Cu₃NbSe₄(110) deposited on PbZrO₃(100) by r²SCAN+rVV10 with HSE06 band edges => valence band offset Ev(Cu₃NbSe₄) − Ev(PbZrO₃) 0.838 eV, conduction band offset Ec(Cu₃NbSe₄) − Ec(PbZrO₃) -0.547 eV
ZnF₂(110) deposited on MgF₂(110) by r²SCAN+rVV10 with HSE06 band edges => valence band offset Ev(ZnF₂) − Ev(MgF₂) 0.810 eV, conduction band offset Ec(ZnF₂) − Ec(MgF₂) -2.67 eV
rhombohedral Al₂O₃(011̄2) deposited on B(011̄2) by r²SCAN+rVV10 with HSE06 band edges => valence band offset Ev(Al₂O₃) − Ev(B) -4.79 eV, conduction band offset Ec(Al₂O₃) − Ec(B) 1.35 eV
Li₂S(111) deposited on Ca₄P₂O(101) by r²SCAN+rVV10 with HSE06 band edges => valence band offset Ev(Li₂S) − Ev(Ca₄P₂O) -1.94 eV, conduction band offset Ec(Li₂S) − Ec(Ca₄P₂O) 0.344 eV
tetragonal HfO₂(001) deposited on SnO₂(100) by r²SCAN+rVV10 with HSE06 band edges => valence band offset Ev(HfO₂) − Ev(SnO₂) -0.191 eV, conduction band offset Ec(HfO₂) − Ec(SnO₂) 3.26 eV
Fm-3m NaCl(110) on P-43m Cu3VSe4(110), fit 2 by r²SCAN+rVV10 with HSE06 band edges => valence band offset Ev(NaCl) − Ev(Cu₃VSe₄) -3.08 eV, conduction band offset Ec(NaCl) − Ec(Cu₃VSe₄) 1.91 eV
Fm-3m SrCl2(110) on F-43m SiGe(110) by r²SCAN+rVV10 with HSE06 band edges => valence band offset Ev(SrCl₂) − Ev(SiGe) -3.85 eV, conduction band offset Ec(SrCl₂) − Ec(SiGe) 1.79 eV
InSe(0001) [P6₃/mmc] deposited on GaGeTe(0001) by r²SCAN+rVV10 with HSE06 band edges => valence band offset Ev(InSe) − Ev(GaGeTe) -0.931 eV, conduction band offset Ec(InSe) − Ec(GaGeTe) -0.613 eV
CaHI(001) deposited on CaO₂(001) by r²SCAN+rVV10 with HSE06 band edges => valence band offset Ev(CaHI) − Ev(CaO₂) -0.0468 eV, conduction band offset Ec(CaHI) − Ec(CaO₂) -1.24 eV
CdF₂(110) deposited on Y₂O₃(110) by r²SCAN+rVV10 with HSE06 band edges => valence band offset Ev(CdF₂) − Ev(Y₂O₃) -2.13 eV, conduction band offset Ec(CdF₂) − Ec(Y₂O₃) -2.59 eV
Pm-3m KMgF3(100) on I4/mcm AgAuF4(100) by r²SCAN+rVV10 with HSE06 band edges => valence band offset Ev(KMgF₃) − Ev(AgAuF₄) -1.99 eV, conduction band offset Ec(KMgF₃) − Ec(AgAuF₄) 5.50 eV
Fm-3m Li2S(111) on P4mm PbTiO3(100), fit 2 by r²SCAN+rVV10 with HSE06 band edges => valence band offset Ev(Li₂S) − Ev(PbTiO₃) 0.216 eV, conduction band offset Ec(Li₂S) − Ec(PbTiO₃) 1.68 eV
AlN(0001)B deposited on SrMg₂N₂(0001), coincidence cell 2 by r²SCAN+rVV10 with HSE06 band edges => valence band offset Ev(AlN) − Ev(SrMg₂N₂) 1.12 eV, conduction band offset Ec(AlN) − Ec(SrMg₂N₂) 3.81 eV
BaSnF₆(112̄0) deposited on LaCuO₂(011̄2) by r²SCAN+rVV10 with HSE06 band edges => valence band offset Ev(BaSnF₆) − Ev(LaCuO₂) -5.46 eV, conduction band offset Ec(BaSnF₆) − Ec(LaCuO₂) -1.52 eV
AlF₃(011̄2) deposited on cubic HfO₂(110) by r²SCAN+rVV10 with HSE06 band edges => valence band offset Ev(AlF₃) − Ev(HfO₂) -7.74 eV, conduction band offset Ec(AlF₃) − Ec(HfO₂) -2.42 eV
SrF₂(111) deposited on CaIn₂P₂(0001) by r²SCAN+rVV10 with HSE06 band edges => valence band offset Ev(SrF₂) − Ev(CaIn₂P₂) -5.41 eV, conduction band offset Ec(SrF₂) − Ec(CaIn₂P₂) 2.52 eV
LiTa₃O₈(110) deposited on Y₃TaO₇(100) by r²SCAN+rVV10 with HSE06 band edges => valence band offset Ev(LiTa₃O₈) − Ev(Y₃TaO₇) -1.75 eV, conduction band offset Ec(LiTa₃O₈) − Ec(Y₃TaO₇) -1.91 eV
F-43m GaAs(100) on R-3m RbTmO2(0001) by r²SCAN+rVV10 with HSE06 band edges (remark: 4f levels left out) => valence band offset Ev(GaAs) − Ev(RbTmO₂) -0.413 eV, conduction band offset Ec(GaAs) − Ec(RbTmO₂) -4.22 eV
CdBr₂(0001) [4H polytype] deposited on InN(101̄0) by r²SCAN+rVV10 with HSE06 band edges => valence band offset Ev(CdBr₂) − Ev(InN) -2.25 eV, conduction band offset Ec(CdBr₂) − Ec(InN) 0.957 eV
KMgF₃(110) deposited on La₂TiO₅(100), coincidence cell 3 by r²SCAN+rVV10 with HSE06 band edges => valence band offset Ev(KMgF₃) − Ev(La₂TiO₅) -3.11 eV, conduction band offset Ec(KMgF₃) − Ec(La₂TiO₅) 1.60 eV
NdN(100) deposited on LaN(100) by r²SCAN+rVV10 with HSE06 band edges (remark: 4f levels left out) => valence band offset Ev(NdN) − Ev(LaN) -0.153 eV, conduction band offset Ec(NdN) − Ec(LaN) -0.300 eV
ZnF₂(101) deposited on LiRhO₂(101̄4) by r²SCAN+rVV10 with HSE06 band edges => valence band offset Ev(ZnF₂) − Ev(LiRhO₂) -3.52 eV, conduction band offset Ec(ZnF₂) − Ec(LiRhO₂) -0.750 eV
SiO₂(001) [I4̄2d] deposited on GaAs(100) by r²SCAN+rVV10 with HSE06 band edges => valence band offset Ev(SiO₂) − Ev(GaAs) -3.99 eV, conduction band offset Ec(SiO₂) − Ec(GaAs) 2.53 eV
GaSb(111)A deposited on CsO(010) by r²SCAN+rVV10 with HSE06 band edges => valence band offset Ev(GaSb) − Ev(CsO) 1.56 eV, conduction band offset Ec(GaSb) − Ec(CsO) -1.05 eV
Si(111) deposited on Bi₁₂SiO₂₀(110) by r²SCAN+rVV10 with HSE06 band edges => valence band offset Ev(Si) − Ev(Bi₁₂SiO₂₀) 1.96 eV, conduction band offset Ec(Si) − Ec(Bi₁₂SiO₂₀) -0.295 eV
Fm-3m PbF2(111) on P-3m1 Ge2Sb2Te5(0001) by r²SCAN+rVV10 with HSE06 band edges => valence band offset Ev(PbF₂) − Ev(Ge₂Sb₂Te₅) -2.60 eV, conduction band offset Ec(PbF₂) − Ec(Ge₂Sb₂Te₅) 2.49 eV
BaTe(100) deposited on Gd₂Ti₂O₇(100) by r²SCAN+rVV10 with HSE06 band edges (remark: 4f levels left out) => valence band offset Ev(BaTe) − Ev(Gd₂Ti₂O₇) 2.67 eV, conduction band offset Ec(BaTe) − Ec(Gd₂Ti₂O₇) 0.219 eV
Ca₂PI(101̄4) deposited on GaAs(110) by r²SCAN+rVV10 with HSE06 band edges => valence band offset Ev(Ca₂PI) − Ev(GaAs) -0.325 eV, conduction band offset Ec(Ca₂PI) − Ec(GaAs) 0.694 eV
F-43m CdTe(111)A on P41212 TeO2(100), fit 3 by r²SCAN+rVV10 with HSE06 band edges => valence band offset Ev(CdTe) − Ev(TeO₂) 1.79 eV, conduction band offset Ec(CdTe) − Ec(TeO₂) -1.04 eV
NaCl(100) deposited on MgS(100) by r²SCAN+rVV10 with HSE06 band edges => valence band offset Ev(NaCl) − Ev(MgS) -1.70 eV, conduction band offset Ec(NaCl) − Ec(MgS) 1.15 eV
NaYS₂(0001) deposited on NaErS₂(0001), coincidence cell 3 by r²SCAN+rVV10 with HSE06 band edges (remark: 4f levels left out) => valence band offset Ev(NaYS₂) − Ev(NaErS₂) -0.0695 eV, conduction band offset Ec(NaYS₂) − Ec(NaErS₂) -0.0262 eV
ScAlO₃(001) deposited on GdAlO₃(100) by r²SCAN+rVV10 with HSE06 band edges (remark: 4f levels left out) => valence band offset Ev(ScAlO₃) − Ev(GdAlO₃) 0.573 eV, conduction band offset Ec(ScAlO₃) − Ec(GdAlO₃) 0.272 eV